Simulation summary

F2 on an a-Al2O3 surface with an OH density of 7.2 nm⁻², molecular adsorption, coverage 0.90 nm⁻² by HSE06-D3//r2SCAN+rVV10 (remark: not checked against measurements; one small patch, and a learned potential made the glass; the surface is metastable, as it has a lower form; at best metastable, as a reacted form is lower in r2SCAN+rVV10) → adsorbate binding energy E_b (more negative = stronger binding) -0.03 eV
atomic F adsorbed on amorphous SiO2 with 4.1 Si-CH3 per nm², coverage 0.69 per nm² by r2SCAN+rVV10 (remark: not checked against measurements; one small patch, and a learned potential made the glass; at best metastable, as a reacted form is lower in r2SCAN+rVV10) → adsorbate binding energy E_b (more negative = stronger binding) -1.74 eV, energy of adsorption from half an isolated F2 molecule -0.88 eV